DFT results

| Formula | Symmetry | System | Functional | Result |
|---|---|---|---|---|
| Na2ScBiSe2S2 | No. 10 | (001)-plane biaxial strain: +1% | HSE | longest distance from Se to its first shell of neighbours 2.986 Å; strain normal to the (001) plane -0.722 % |
| H3Se2 | P1 | at 1 GPa | HSE06+D3 | longest distance from Se to its first shell of neighbours 1.484 Å; change in volume -13.02 % |
| KAuPSe3 | No. 12 | +2.4% [100] uniaxial strain | HSE | longest distance from Se to its first shell of neighbours 2.417 Å; mean transverse strain -0.415 % |